DFT results

1. Rb₂GeCl₃Br (No. 42): N12-SX theoretical band gap 2.36 eV
2. NiAu₄Cu₅ (No. 123): r2SCAN volume 13.8 Å³/atom